Calculated properties

Calculations on Ag4InP10 [R3m] with r²SCAN yield a PDOS(E<sub>F</sub>) of silver 4d orbitals per eV per atom of Ag of 0.17, a PDOS(E<sub>F</sub>) of indium 5s orbitals per eV per atom of In of 0.19, a PDOS(E<sub>F</sub>) of indium 5p orbitals per eV per atom of In of 0.39 and a PDOS(E<sub>F</sub>) of phosphorus 3p orbitals per eV per atom of P of 0.33.
With r²SCAN, we obtain for SrCa<sub>2</sub>Ag<sub>2</sub>Sn<sub>2</sub> [R-3m] a maximum ρλ over the transport axes of 153 ×10⁻¹⁶ Ω m².
As measured, MgS (B1, Fm-3m) has a refractive index of 2.271 (at 589 nm). As measured, MgS (rock salt, Fm-3m) has an electronic permittivity of 5.1. With r2SCAN+rVV10 shifted to the HSE06 gap, we obtain for MgS [P6<sub>3</sub>/m] a refractive index in the long-wavelength limit of 1.82, a high-frequency dielectric constant of 3.33, an index of refraction at 589 nm of 1.87, a long-wavelength Δn of 0.019, a Δn(589 nm) of 0.021 and an Abbe number of 26.
Calculations on BaSn<sub>3</sub>As<sub>3</sub> [R-3] with r2SCAN+rVV10 yield a Ba 5p PDOS per atom integrated over occupied states of 6.0, a normalized first moment of the occupied Ba 5p projected density of states about E<sub>F</sub> of -13.55 eV, a Sn 5s PDOS per atom integrated over occupied states of 1.6, a normalized first moment of the occupied Sn 5s projected density of states about E<sub>F</sub> of -6.15 eV, a Sn 5p PDOS per atom integrated over occupied states of 2.2 and an As 4s PDOS per atom integrated over occupied states of 1.7.
With r2SCAN+rVV10, we obtain for AsSe [Pmma] an electric field gradient (EFG) V<sub>zz</sub> at arsenic nuclei of 11.7 ×10²¹ V/m², a η<sub>Q</sub>(As) of 0.84, a magnitude of C<sub>Q</sub>(As) of 87.9 MHz, a highest As NQR frequency of 48.9 MHz, an electric field gradient (EFG) V<sub>zz</sub> at selenium nuclei of -47.8 ×10²¹ V/m² and a η<sub>Q</sub>(Se) of 0.27.
With r2SCAN + SOC, we obtain for Ba<sub>2</sub>SrAs<sub>2</sub> [P2<sub>1</sub>/c] a spin splitting of the valence band of 0.00 meV, a valence-band linear Rashba/Dresselhaus spin-splitting coefficient of 0.00 eV Å, a magnitude of the conduction-band spin splitting of 0.00 meV and a spin-splitting parameter α of the conduction band of 0.00 eV Å.
With r²SCAN, we obtain for Sc<sub>3</sub>Ag<sub>4</sub>Si<sub>4</sub> [Immm] a PDOS(E<sub>F</sub>) of scandium 3d orbitals per eV per atom of Sc of 0.50, a PDOS(E<sub>F</sub>) of silver 4d orbitals per eV per atom of Ag of 0.053 and a PDOS(E<sub>F</sub>) of silicon 3p orbitals per eV per atom of Si of 0.16.
Calculations on K<sub>3</sub>Y<sub>2</sub>ScO<sub>6</sub> [C2/m] with r²SCAN yield a m*<sub>DOS</sub> (electrons) of 1.4 mₑ, an effective density of states in the conduction band at 300 K of 4.1e+19 per cm³, a splitting between the lowest and second-lowest conduction bands of 0.67 eV, a hole mass of 2.3 mₑ, a m*<sub>DOS</sub>,h of 4.5 mₑ and a N<sub>V</sub> (300 K) of 2.4e+20 per cm³.